LAK + Landauer transport gives C at the Σ27 (115)[1-10] symmetric tilt grain boundary in fcc Cu (interstitial, 1.0 solute atoms per nm²) (remark: the same calculation in r2SCAN missed its lab check on pure metals' clean boundaries; may depend on the cell's size; may not be converged; the boundary changed form in its last relaxation) a solute contribution to the specific grain boundary resistance of 0.119 fΩ m², an areal resistance of 0.243 fΩ m², an average reflection probability R of 21.5 % and a ballistic Landauer conductance per unit area of 0.8839 ×10¹⁵ S/m². r2SCAN + Landauer transport predicts that C at the Σ5 (310)[001] symmetric tilt grain boundary in bcc Mo (interstitial, 6.37 solute atoms per nm²) (remark: this method missed its lab check on pure metals' clean boundaries; the solute changed the boundary's structure) has a solute contribution to the specific grain boundary resistance of 1.04 fΩ m², an areal resistance of 1.71 fΩ m², an average reflection probability R of 67.7 % and a ballistic Landauer conductance per unit area of 0.3964 ×10¹⁵ S/m².